{"formula": "CdZnSe2", "sg": "No. 156", "case": "Ga dopant on a Zn site (site 1 of 2), sublattice concentration 1/8", "xc": "PET-OMat-S (machine-learned potential)", "ΔE_sub [eV]": 0.74}
{"formula": "sodium zinc antimonide (NaZnSb)", "sg": "No. 129", "case": "Cu dopant on a Zn site, sublattice concentration 1/8", "xc": "r²SCAN", "ΔE_sub [eV]": 0.31}
{"formula": "GeSiO4", "sg": "No. 65", "case": "F dopant on an O site (next to 2 Ge and 1 Si), sublattice concentration 1/16", "xc": "revTPSS", "remark": "doubtful: it includes the strain energy of another functional's geometry", "ΔE_sub [eV]": 2.17}
{"formula": "Al2In3NAs4", "sg": "No. 8", "case": "Zn dopant on an Al site (site 2 of 2), sublattice concentration 1/6", "xc": "PBEsol", "remark": "doubtful", "ΔE_sub [eV]": 0.89}
{"formula": "Al2H3P3O9", "sg": "No. 176", "case": "Cl dopant on an O site (2-fold site), sublattice concentration 1/18", "xc": "RPBE", "remark": "doubtful: it includes the strain energy of another functional's geometry", "ΔE_sub [eV]": 4.48}
{"formula": "black arsenic", "case": "Si substitutional, sublattice concentration 1/24", "xc": "PET-OMat-S (machine-learned potential)", "remark": "doubtful: it includes the strain energy of another functional's geometry", "ΔE_sub [eV]": 0.75}
{"formula": "HgCaGeSe3", "sg": "No. 174", "case": "Al dopant on a Ge site, sublattice concentration 1/6", "xc": "optB88-vdW", "remark": "doubtful: it includes the strain energy of another functional's geometry", "ΔE_sub [eV]": -1.77}
{"formula": "boron nitride (BN)", "case": "O dopant on a N site in a sheet, sublattice concentration 1/16", "xc": "MACE-MPA-0 (machine-learned potential)", "ΔE_sub [eV]": -1.47}
{"formula": "Ru2Hf2AsP", "sg": "No. 174", "case": "Pb dopant on an As site (next to 6 Hf and 3 Ru), sublattice concentration 1/6", "xc": "LDA", "remark": "doubtful", "ΔE_sub [eV]": 2.93}
{"formula": "Al8SrBa", "sg": "No. 12", "case": "In dopant on an Al site (site 3 of 3), sublattice concentration 1/24", "xc": "SevenNet-l3i5 (machine-learned potential)", "remark": "doubtful", "ΔE_sub [eV]": -0.06}
{"formula": "Sn3S4Se2", "sg": "No. 164", "case": "Ga dopant on a Sn site (next to 6 S), sublattice concentration 1/12", "xc": "PET-OMAD-S+D3(BJ) (machine-learned potential)", "ΔE_sub [eV]": 0.50}
{"formula": "Ti8C5", "sg": "No. 166", "case": "N dopant on a C site (site 3 of 3), sublattice concentration 1/10", "xc": "SevenNet-l3i5 (machine-learned potential)", "ΔE_sub [eV]": -1.61}
{"formula": "zinc-blende SiGe", "sg": "No. 216", "case": "Mn dopant on a Si site, sublattice concentration 1/27", "xc": "PET-OMat-S (machine-learned potential)", "ΔE_sub [eV]": 1.77}
{"formula": "V2N3", "sg": "No. 164", "case": "Mo dopant on a vanadium site, sublattice concentration 1/14", "xc": "PBEsol", "ΔE_sub [eV]": 1.16}
{"formula": "Hg2SSe", "sg": "No. 156", "case": "Br dopant on a Se site, sublattice concentration 1/9", "xc": "PBEsol", "ΔE_sub [eV]": -0.25}
{"formula": "Zr2CS MAX phase", "sg": "P63/mmc", "case": "P substituting for C, 1 in 8", "xc": "LDA", "remark": "doubtful: it includes the strain energy of another functional's geometry", "ΔE_sub [eV]": 0.27}